When a (100)-oriented slab of TlCu3Se2 (about 14 Å thick, with Te for the outermost Se) is calculated with PBEsol, the average nearest-neighbour interatomic distance is 2.545 Å, the thickness between the outermost atoms is 12.82 Å and the minimum distance d_min from a substitution site to any atom in the rest of the slab is 2.562 Å.